First-principles data

formula, system, functional, remark, result
"the aqueous cleavage of the Si-C bond of SiF-CH2 at a corner of the cage Si4(CH2)6, whose other corners bear H (a cluster model of SiC) by HF2⁻", "3 further explicit waters, etchant at 1 mol/L, an alternative to the lowest path found, direct path with no adduct", PBE0-D3(BJ)/SMD//B3LYP-D4, this method missed its lab check, activation free energy at 25 °C (largest rise from the reactants or any earlier minimum) 171.6 kJ/mol
aqueous Si-Si cleavage reaction between HF and the Si(OH)2F-SiH3 cluster model of silicon, "3 further explicit waters, etchant at 1 mol/L, an alternative to the lowest path found, associative path", ωB97M-V/SMD//B3LYP-D4, this method missed its lab check, activation free energy at 25 °C (largest rise from the reactants or any earlier minimum) 87.1 kJ/mol
the aqueous cleavage of the Si-O bond of Si(OH)3-OGa(OH)2(H2O) (a cluster model of a silicate of Ga) by acid hydrolysis with H3O⁺, "3 further explicit waters, etchant at 1 mol/L, associative path", ωB97M-V/SMD//B3LYP-D4, "this method missed its lab check; the metal has fewer neighbors than in many solids, so may react far more easily than its film; the metal may hold too few waters; forms with a further bridge, which can be much lower, were left out", activation free energy at 25 °C (largest rise from the reactants or any earlier minimum) 62.0 kJ/mol; common logarithm of the transition-state theory (TST) rate per bond per second in 1 molar etchant at 25 °C 1.9
the aqueous oxidation of the Ge-Si bond of Ge(SiH3)2F-SiH3 (a cluster model of SiGe) by HO2⁻, "3 further explicit waters, etchant at 1 mol/L, an alternative to the lowest path found, multistep oxidation", LC-ωPBE-D3(BJ)/SMD//B3LYP-D4, "this method missed its lab check; rough, as a constrained structure stands in for a saddle; ωB97M-V's barriers for Ge and SiGe are far above those from measured etch rates", activation free energy at 25 °C (largest rise from the reactants or any earlier minimum) 53.0 kJ/mol
"SiH(OH)2-NHSiH3 + H3PO4 reaction in water (Si–N bond breaking, silicon nitride cluster model)", "3 further explicit waters, etchant at 1 mol/L, an alternative to the lowest path found, associative path", ωB97M-V/C-PCM//B3LYP-D4, this method missed its lab check; ωB97M-V's Si-N barriers are far below those from measured etch rates, activation free energy at 25 °C (largest rise from the reactants or any earlier minimum) 54.6 kJ/mol
the aqueous cleavage of the Si-O bond of Si(CH3)(OH)2-OSiH3 (a cluster model of a low-k organosilicate) by HF, "3 further explicit waters, etchant at 1 mol/L, associative path", PBE0-D3(BJ)/SMD//B3LYP-D4, this method missed its lab check, activation free energy at 25 °C (largest rise from the reactants or any earlier minimum) 73.4 kJ/mol; common logarithm of the transition-state theory (TST) rate per bond per second in 1 molar etchant at 25 °C -0.1
water-induced splitting of the Si–N linkage of Si(NH2)2F-NHSiH3 (a molecular model of silicon nitride) in aqueous media, "2 further explicit waters, in pure water, associative path", ωB97M-V/SMD//B3LYP-D4, this method missed its lab check; ωB97M-V's Si-N barriers are far below those from measured etch rates, activation free energy at 25 °C (largest rise from the reactants or any earlier minimum) 67.5 kJ/mol; log10 of the Eyring rate constant per bond (s⁻¹) in pure water at 25 °C 1.0
aqueous cleavage of the Si-O bond of Si((CH2)3NH2)(OH)2-OSiH3 (a cluster model of a low-k film or a silane's monolayer) by F⁻, "3 further explicit waters, etchant at 1 mol/L, associative path", ωB97M-V/SMD//B3LYP-D4, this method missed its lab check, activation free energy at 25 °C (largest rise from the reactants or any earlier minimum) 70.4 kJ/mol; common logarithm of the transition-state theory (TST) rate per bond per second in 1 molar etchant at 25 °C 0.5; per-bond log_10(k_TST/L mol⁻¹ s⁻¹) at 25 °C in the dilute limit 0.5
"aq. H2O2 oxidation of Si(OH)3-GeH3 (Si-Ge bond, SiGe cluster model)", "3 further explicit waters, etchant at 1 mol/L, multistep oxidation", PBE0-D3(BJ)/SMD//B3LYP-D4, this method missed its lab check; ωB97M-V's barriers for Ge and SiGe are far above those from measured etch rates, activation free energy at 25 °C (largest rise from the reactants or any earlier minimum) 78.5 kJ/mol; common logarithm of the transition-state theory (TST) rate per bond per second in 1 molar etchant at 25 °C -1.0
"breaking of the Y-O bond in a cluster model of Y2O3, Y(OH)F(H2O)-OY(OH)2(H2O), on reaction with F⁻ in the aqueous phase", "3 further explicit waters, etchant at 1 mol/L, an alternative to the lowest path found, a path on which the metal first binds the new group", ωB97M-V/SMD//B3LYP-D4, "this method missed its lab check; the metal has fewer neighbors than in many solids, so may react far more easily than its film; the metal may hold too few waters; ωB97M-V's barriers on metals are below measured ones; forms with a further bridge, which can be much lower, were left out", activation free energy at 25 °C (largest rise from the reactants or any earlier minimum) 51.0 kJ/mol
the aqueous cleavage of the Si-O bond of Si(OSiH3)F2-OSiH3 (a cluster model of SiO2) by HF, "3 further explicit waters, etchant at 1 mol/L, an alternative to the lowest path found, associative path", r2SCAN-D4/SMD//B3LYP-D4, this method missed its lab check, activation free energy at 25 °C (largest rise from the reactants or any earlier minimum) 50.0 kJ/mol
Si–Si bond scission by aqueous HF2⁻ in Si(GeH3)(SiH3)(OH)-SiH3 (SiGe cluster model), "3 further explicit waters, etchant at 1 mol/L, associative path", LC-ωPBE-D3(BJ)/SMD//B3LYP-D4, "this method missed its lab check; rough, as its top isn't a saddle", activation free energy at 25 °C (largest rise from the reactants or any earlier minimum) 93.2 kJ/mol; common logarithm of the transition-state theory (TST) rate per bond per second in 1 molar etchant at 25 °C -3.5
OH⁻-mediated Si–O bond scission in the SiO2 model cluster Si(OH)2F-OSi(OH)3 in water, "1 further explicit water, etchant at 1 mol/L, associative path", LC-ωPBE-D3(BJ)/SMD//B3LYP-D4, "this method missed its lab check; with so few waters the separated reactants lie too high, so the etchant seems too reactive", activation free energy at 25 °C (largest rise from the reactants or any earlier minimum) 40.9 kJ/mol; common logarithm of the transition-state theory (TST) rate per bond per second in 1 molar etchant at 25 °C 5.6
Si–Si cleavage step in silicon wet etching by aqueous OH⁻ with N(CH3)4⁺ (cluster model Si(SiH3)F2-SiH3), "3 further explicit waters, etchant at 1 mol/L, its parts already together, associative path", PBE0-D3(BJ)/SMD//B3LYP-D4, this method missed its lab check, "activation free energy at 25 °C (largest rise from the reactants or any earlier minimum) 42.1 kJ/mol; log₁₀(k_TST/s⁻¹) per bond (25 °C, [preassociated etchant] = 1 M) 5.4"
"breaking of the Si-N bond in a cluster model of SiCN, Si(OH)3-NHSi(CH3)3, on reaction with F⁻ in the aqueous phase", "3 further explicit waters, etchant at 1 mol/L, associative path", LC-ωPBE-D3(BJ)/SMD//B3LYP-D4, this method missed its lab check; ωB97M-V's Si-N barriers are far below those from measured etch rates, activation free energy at 25 °C (largest rise from the reactants or any earlier minimum) 73.3 kJ/mol; common logarithm of the transition-state theory (TST) rate per bond per second in 1 molar etchant at 25 °C -0.1
rupture of the Si–N linkage upon HF2⁻ attack on Si(NHSiH3)(NH2)2–NHSiH3 (a molecular model of silicon nitride) in aqueous media, "3 further explicit waters, etchant at 1 mol/L, associative path", ωB97M-V/SMD//B3LYP-D4, "this method missed its lab check; probably overstates the barrier, as another protonated group would leave first; ωB97M-V's Si-N barriers are far below those from measured etch rates", activation free energy at 25 °C (largest rise from the reactants or any earlier minimum) 66.1 kJ/mol; common logarithm of the transition-state theory (TST) rate per bond per second in 1 molar etchant at 25 °C 1.2; per-bond log_10(k_TST/L mol⁻¹ s⁻¹) at 25 °C in the dilute limit 5.7
hydrolytic Si–N scission mediated by aqueous NH3 in a SiF3-NHSiH3 cluster representing silicon nitride, "3 further explicit waters, etchant at 1 mol/L, associative path", ωB97M-V/SMD//B3LYP-D4, this method missed its lab check; ωB97M-V's Si-N barriers are far below those from measured etch rates, activation free energy at 25 °C (largest rise from the reactants or any earlier minimum) 33.7 kJ/mol; common logarithm of the transition-state theory (TST) rate per bond per second in 1 molar etchant at 25 °C 6.9
"aqueous reaction Si(OSiH3)(CH3)2-OSiH3 + H2O (Si–O cleavage, low-k organosilicate cluster model)", "3 further explicit waters, in pure water, associative path", ωB97M-V/C-PCM//B3LYP-D4, this method missed its lab check, activation free energy at 25 °C (largest rise from the reactants or any earlier minimum) 138.1 kJ/mol; log10 of the Eyring rate constant per bond (s⁻¹) in pure water at 25 °C -11.4
HF2⁻-mediated Sc–O bond scission in the Sc2O3 model cluster Sc(OH)2(H2O)-OSc(OH)2(H2O) in water, "3 further explicit waters, etchant at 1 mol/L, an alternative to the lowest path found, a path on which the metal first binds the new group", r2SCAN-D4/SMD//B3LYP-D4, "this method missed its lab check; the metal has fewer neighbors than in many solids, so may react far more easily than its film; the metal may hold too few waters; ωB97M-V's barriers on metals are below measured ones; forms with a further bridge, which can be much lower, were left out", activation free energy at 25 °C (largest rise from the reactants or any earlier minimum) 48.0 kJ/mol
Si–O bond-breaking reaction of the SiO2 model cluster Si(OH)3-OSiH3 with HF and HCl in water, "3 further explicit waters, etchant at 1 mol/L, its parts already together, an alternative to the lowest path found, associative path", ωB97M-V/C-PCM//B3LYP-D4, this method missed its lab check, activation free energy at 25 °C (largest rise from the reactants or any earlier minimum) 65.1 kJ/mol
"breaking of the Ge-O bond in a cluster model of GeO2, GeCl(OH)2-OGeH3, on reaction with F⁻ in the aqueous phase", "3 further explicit waters, etchant at 1 mol/L, an alternative to the lowest path found, associative path", PBE0-D3(BJ)/SMD//B3LYP-D4, this method missed its lab check, activation free energy at 25 °C (largest rise from the reactants or any earlier minimum) 70.4 kJ/mol
the aqueous cleavage of the Si-Si bond of SiH2(OH)-SiH2BH3⁻ (a cluster model of boron-doped silicon) by water, "3 further explicit waters, in pure water, direct path with no adduct", LC-ωPBE-D3(BJ)/SMD//B3LYP-D4, this method missed its lab check, activation free energy at 25 °C (largest rise from the reactants or any earlier minimum) 188.8 kJ/mol; log10 of the Eyring rate constant per bond (s⁻¹) in pure water at 25 °C -20.3
aqueous cleavage of the Si-H bond of Si(OSiH3)3-H (a cluster model of silicon's native oxide) by HF2⁻ with NH4⁺, "3 further explicit waters, etchant at 1 mol/L, its parts already together, associative path", ωB97M-V/SMD//B3LYP-D4, this method missed its lab check, "activation free energy at 25 °C (largest rise from the reactants or any earlier minimum) 78.7 kJ/mol; log₁₀(k_TST/s⁻¹) per bond (25 °C, [preassociated etchant] = 1 M) -1.0"
silicon–hydrogen bond cleavage by the OH⁻ ion in water for silicon modeled as a Si(SiH3)2F-H cluster, "3 further explicit waters, etchant at 1 mol/L, associative path", LC-ωPBE-D3(BJ)/SMD//B3LYP-D4, this method missed its lab check, activation free energy at 25 °C (largest rise from the reactants or any earlier minimum) 51.5 kJ/mol; common logarithm of the transition-state theory (TST) rate per bond per second in 1 molar etchant at 25 °C 3.8